In₄P₄SZn(112̄0) surface (R3m, #160), 8.2 Å slab / HSE12s / electron affinity (EA) 3.74 eV